compound & case & method & remark & energy above the polar orthorhombic phase (Pca2_1) [meV per formula unit] \\
\hline
Ga-Nb co-doped Pbcn HfO$_{2}$ (12.5 cat.% Ga, 12.5 cat.% Nb) & stress-free, Hf$_{24}$Ga$_{4}$Nb$_{4}$O$_{64}$ SQS supercell, one configuration & r²SCAN & not checked against measurements & -29.4 \\
antipolar orthorhombic (Pbca) ZrO2 with La on 6.25% of the cation sites, Ge on 3.12% of the cation sites and compensating vacancies on 1.56% of the O sites & stress-free, one quasi-random Zr29La2GeO63 cell & r²SCAN+rVV10 & not checked against measurements & -9.9 \\
tetragonal (P42/nmc) ZrO2 with Y on 3.12% of the cation sites, Sc on 3.12% of the cation sites and compensating vacancies on 1.56% of the O sites & stress-free, one quasi-random Zr30YScO63 cell & HSE06 on r²SCAN+rVV10 geometries & the same calculation in r2SCAN+rVV10 missed its lab check & 8.2 \\
HfO$_{2}$, non-polar orthorhombic phase (Pbcn), W on 6.25% and compensating vacancies on 3.12% of cation sites & stress-free, Hf$_{29}$W$_{2}$O$_{64}$ SQS supercell, one configuration & GGA-PBEsol & not checked against measurements & 41.8 \\